DFT results

The (100) surface of Cs2CuAuCl6 (space group #139) (3.6 Å film) was studied in DFT-HSE06, where its IP equals 6.43 eV. The (100) surface of Na4LiI5 (space group #71) (6.7 Å film) was studied in HSE12, where its IP equals 6.29 eV. Within DFT (LDA), a (11-20) slab of CdInSbSe (about 9 Å thick (on the ordered crystal's own axes), with As for the outermost Sb) is found to have an IP of 5.33 eV. Within DFT (LDA), a freestanding sheet of HfSSe (space group #8) (1 layer) is found to have an IP of 5.94 eV.